First-principles data

- L12 TiPd3, Li substitutional on Pd (Li_Pd), 1 out of 24: r2SCAN substitution energy 1.0 eV
- orthorhombic Ba2ZnSi3 (Fmmm), Al substitutional on Zn (Al_Zn), 1 out of 4: PBEsol substitution energy 0.2 eV